Compound; Symmetry; Method; Cell volume per atom [Å³/atom]
Cu2SiS3; Fdd2, no. 43; HSE06; 17.8
Hf2AlC MAX phase; -; PBEsol; 16.3